DFT results

interstitial-type O defect near the boundary of non-crystalline La2O3 on non-crystalline SiO2, layer: amorphous La2O3, distance from interface 1: 3.2 Å, bonded atoms: 4 La + 1 O (charge +2), 4 La (charge -2) / HISS (remark: one site in one model; a metastable level in HSE06; includes a wider rearrangement of the stack; the defect moves or rebonds away from this site; not converged with the cell's size; the same calculation in HSE06 missed its lab check) / transition level above valence band of amorphous La2O3 (+2/+1): 2.64 eV / transition level above valence band of amorphous La2O3 (+1/0): 1.48 eV